Simulation summary

With DFT-PBEsol, we obtain for Mg3Cu2O5 [R-3m] a net magnetization of 0.2 Bohr magnetons per atom.